DFT results

Calculations on the reaction O-H* + HfCl4 → O-HfCl3* + HCl at a full inhibitor layer of (dimethylamino)dimethyl(octyl)silane (bound by SiMe2(nOct)(NMe2) + H* → SiC10H23* + C2H7N; 2.8 per nm²), less one molecule per cell, on amorphous SiO2 with 4.1 OH per nm² (1.45 nm² cell) with ωB97M-V//r²SCAN+rVV10 (remark: not checked against measurements; an unconfirmed saddle; one patch of a glass that a learned potential made; the reference layer relaxed to a lower form; the slab has a lower form) yield a transition-state energy relative to the separated reactants of -0.21 eV, a ΔE‡ (from the adsorbed state) of 0.86 eV and a ΔETS = ETS(with inhibitor) − ETS(without inhibitor), best site on each surface of 0.50 eV.